rhombohedral Sn$_2$CoMnO$_6$ in R3 by DFT-PBEsol (remark: not the ground state) -> mass density 6.432 g cm⁻³, mean nearest-neighbor separation 2.050 Å, lattice parameter a 5.310 Å, unit-cell parameter c 14.18 Å, mean nearest-neighbour (NN) distance of cobalt for a coordination number of 6 2.110 Å, mean nearest-neighbour (NN) distance of manganese for a coordination number of 6 2.174 Å
orthorhombic Cs$_6$Cl$_5$Br in Cmmm, neutral Cl vacancy (VCl) (site 1 of 3), pure-element reservoirs, 24-atom supercell by PBE+D3(BJ) (remark: doubtful: it includes the strain energy of another functional's geometry) -> E$_{form}$ 4.7 eV
trigonal AlGaScN$_3$ in P3m1, (11$\bar{2}$0) slab, 4.6 Å thick film by PET-OMat-S (machine-learned potential) -> γ$_{surf}$ 2.4 J m-2
orthorhombic TiZrSi$_2$ in Pmn2$_1$, (100) slab, 3.7 Å thick film by DFT-PBE -> density of states within about 0.2 eV of the Fermi energy 0.728 states/eV per atom
CsCl-type ScMg, neutral Mg-on-Sc antisite (MgSc), 32-atom supercell, Mg-rich conditions by DFT-PBEsol -> E$_{form}$ 0.1 eV
trigonal B$_3$As$_2$Sb in P3m1, (11$\bar{2}$0) slab, 5.2 Å thick film by revTPSS (remark: doubtful: it includes the strain energy of another functional's geometry) -> γ$_{surf}$ 1.3 J m-2
monoclinic NaRbH$_2$O$_2$ in Pm, F-for-O substitution (FO) (5-fold site), (001) biaxial strain ε$_∥$ = +1% (ordered-cell indexing), 25% F by PBE+D3(BJ) -> calculated maximum gap around the Fermi energy 1.350 eV, calculated E$_{LUMO}$ − E$_{HOMO}$ 0.000 eV
NaLiCuW2O8 in P1 by DFT-r2SCAN -> magnetic moment 0.1 μB/atom